interstitial H near the a-Al2O3/a-In3GaZn2O8 interface, on the a-In3GaZn2O8 side, 2.8 Å from interface 1, bonds: 1 O at charge +1, 1 In and 1 Zn at charge -1 by r2SCAN (remark: one site in one model; its depth differs with its charge; the same calculation in HSE06 missed its lab check) => effective correlation energy U (charge 0) -3.22 eV
low-density amorphous InGaZnO4 (5.53 g/cm³), Zn atom (bonded to 4 O; 3.72 Å from the defect) at interstitial H (charge +1; as a hydroxyl; nearest metals In at 2.6 Å, In at 2.6 Å, Ga at 2.8 Å, Zn at 3.1 Å and In at 3.1 Å) by HSE06 on r2SCAN geometries (remark: such values missed their lab check; a learned potential made the glass; includes a lasting rearrangement of the glass) => quadrupole coupling C_Q of ⁶⁷Zn -23.1 MHz
isolated system of one neutral arsenic atom and one neutral gold atom, lowest electronic state identified by scalar-relativistic r2SCAN => highest occupied orbital energy (0.8 Å apart) -6.08 eV, highest occupied orbital energy (0.9 Å apart) -6.03 eV, highest occupied orbital energy (1 Å apart) -5.18 eV, highest occupied orbital energy (1.1 Å apart) -5.55 eV, highest occupied orbital energy (1.2 Å apart) -5.62 eV, highest occupied orbital energy (1.3 Å apart) -5.46 eV
short-circuited TiN(111)/wz-Al0.67Sc0.33N(0001)/TiN(111) heterostructure with each electrode terminated by its Ti plane, thickness = 16 cation planes, lower-concentration cation in ordered zigzag chains, misfit strain applied to the rock-salt TiN electrodes, abrupt interfaces and a single domain assumed by RPBE on r2SCAN+rVV10 geometries (remark: not checked against measurements; the electrode is strained by up to 5.6%) => out-of-plane electric field in the film (negative if it opposes the polarization) 2.7 MV/cm